Formula; System; Method; Remark; ¹⁰¹Ru isotropic hyperfine constant [MHz]; ¹⁰¹Ru anisotropic hyperfine constant b (A∥ = a + 2b) [MHz]
3C-SiC; ruthenium at the silicon position, 3C polytype, charge +1, spin 1/2, about D2d symmetry, nucleus: Ru with 4 C at 1.96 Å, part of the defect and with the most spin; PBEsol on HSE06 geometries; "transition-metal guests' couplings missed their lab check; the orbital term is left out, and may be large"; 26.0; -21.0